DFT results

r2SCAN run on tetragonal Ti2WPd (P4/mmm, #123) finished: absorption cross section per unit volume of a small sphere in water from 400 to 700 nm = 13 μm²/μm³, absorption cross section per unit volume of a small sphere in water from 700 to 1350 nm = 3.9 μm²/μm³
r2SCAN run on rhombohedral CeAu3Al7 (R-3c, #167) finished: absorption cross section per unit volume of a small sphere in water from 400 to 700 nm = 11 μm²/μm³, absorption cross section per unit volume of a small sphere in water from 700 to 1350 nm = 3.4 μm²/μm³
r²SCAN+rVV10 run on monoclinic La5GeS5 (C2/m, #12) finished: absorption cross section per unit volume of a small sphere in water from 400 to 700 nm = 9.5 μm²/μm³, absorption cross section per unit volume of a small sphere in water from 700 to 1350 nm = 7.5 μm²/μm³
r2SCAN run on BaSrGa2Ge2 (P63/mmc) finished: absorption cross section per unit volume of a small sphere in water from 400 to 700 nm = 13 μm²/μm³, absorption cross section per unit volume of a small sphere in water from 700 to 1350 nm = 8.0 μm²/μm³
r2SCAN run on rhombohedral Au2GaSb (R3m, #160) finished: absorption cross section per unit volume of a small sphere in water from 400 to 700 nm = 11 μm²/μm³, absorption cross section per unit volume of a small sphere in water from 700 to 1350 nm = 2.4 μm²/μm³
r2SCAN run on tetragonal Zr4MoPd3 (P4/mmm, #123) finished: absorption cross section per unit volume of a small sphere in water from 400 to 700 nm = 19 μm²/μm³, absorption cross section per unit volume of a small sphere in water from 700 to 1350 nm = 4.8 μm²/μm³
r2SCAN run on orthorhombic ZrRhGe (Pnma, #62) finished: absorption cross section per unit volume of a small sphere in water from 400 to 700 nm = 12 μm²/μm³, absorption cross section per unit volume of a small sphere in water from 700 to 1350 nm = 4.0 μm²/μm³
r2SCAN run on tetragonal Pt3CuZn4 (I4/mmm, #139) finished: absorption cross section per unit volume of a small sphere in water from 400 to 700 nm = 23 μm²/μm³, absorption cross section per unit volume of a small sphere in water from 700 to 1350 nm = 4.4 μm²/μm³